Simulation summary

the Ga2AlBAs4 (010) surface (space group Cm, monoclinic) (3.8 Å thick) was studied in r2SCAN+rVV10, where its electron affinity equals 3.79 eV.
Within rVV10, a sheet of USb2O6 (space group C2/m) (2 layers) is found to have an electron affinity of 4.51 eV.
Within PBEsol, a slab cut parallel to the (001) plane of germanium dioxide (~10 Å thick, outermost O replaced by Se) is found to have an electron affinity of 4.71 eV.
Within MS0, the MgZn2Se2Te (010) surface (space group Cm, monoclinic) (8.3 Å thick) is found to have an electron affinity of 3.30 eV.
Within r2SCAN+D3(BJ), a sheet of PdCuBr6 (space group C2/m) (1 layer) is found to have an electron affinity of 5.98 eV.
Within rVV10, a sheet of InSb5Te9 (space group Cm) (2 layers) (remark: doubtful) is found to have an electron affinity of 4.91 eV.
the V6WO12 (11-20) surface (space group R-3, rhombohedral) (8.9 Å thick) was studied in r2SCAN, where its electron affinity equals 3.61 eV.
Within HSE03, the CuInSTe (010) surface (space group Cc, monoclinic) (4.1 Å thick) is found to have an electron affinity of 3.48 eV.
the Sr2SbBr (100) surface (space group I41/amd, tetragonal) (9.7 Å thick) was studied in PBEsol, where its electron affinity equals 2.42 eV.
Within HISS, the Rb2NiS2 (010) surface (space group Immm, orthorhombic) (10.7 Å thick) is found to have an electron affinity of 3.00 eV.
the Mg2ZnSSe2 (100) surface (space group Cmc21, orthorhombic) (18.5 Å thick) was studied in HISS+SOC, where its electron affinity equals 3.01 eV.
Within r2SCAN, the ordered ScP0.5As0.5 (11-20) surface (space group R-3m, rhombohedral) (3.8 Å thick) is found to have an electron affinity of 3.86 eV.
the lanthanum fluoride selenide (11-20) surface (space group P63/mmc, hexagonal) (4.2 Å thick) was studied in r2SCAN, where its electron affinity equals 3.85 eV.
Within mBEEF, an isolated sheet of InNbO3 (space group R-3, rhombohedral) (2 monolayers) is found to have an electron affinity of 3.61 eV.
Within HISS+SOC, the Sr2La4Sn3O2 (101) surface (space group I4/mmm, tetragonal) (9.7 Å thick) is found to have an electron affinity of 2.22 eV.
Within HSE06, the MgPb2Sn2Se5 (100) surface (space group Imm2, orthorhombic) (8.3 Å thick) is found to have an electron affinity of 3.23 eV.
A sheet of In2S2Se (space group R-3m) (1 layer) was studied in rMGGAC (remark: doubtful: the run may have ended in a false, metastable or unconverged electronic or spin state), where its electron affinity equals 5.99 eV.
Within HISS, an isolated sheet of HMnCl3 (space group P-1, triclinic) (2 monolayers) (remark: not the ground state) is found to have an electron affinity of 2.41 eV.
Arsenic incorporated on the selenium sublattice (AsSe) (next to 1 Mo and 2 Re) in a sheet of TaMoReSe6 (1-in-18 replacement) was studied in r2SCAN (remark: doubtful), where its electron affinity equals 5.20 eV.
Within HISS, a slab cut parallel to the (11-20) plane of SrBiO3 (film thickness ~12 Å, plane indexed on the ordered lattice, Se replacing the outermost O atoms) is found to have an electron affinity of 5.03 eV.
An isolated sheet of TaMoSe4 was studied in SG4, where its electron affinity equals 5.05 eV.
Within BEEF-vdW, the silver indium sulfide (100) surface (space group Pmn21, orthorhombic) (10.3 Å thick) is found to have an electron affinity of 4.93 eV.
the potassium hydrogen selenite (001) surface (space group P-1, triclinic) (11.7 Å thick) was studied in HISS, where its electron affinity equals 0.48 eV.
Within LDA, the KMg2Cd2As3 (11-20) surface (space group R-3m, rhombohedral) (11.0 Å thick) is found to have an electron affinity of 3.92 eV.